Task: estimate the WC result for RhV2Si2 [#127] (at the lattice parameters of Ti2RhSi2).
Answer: calculated electronic band gap 0.0 eV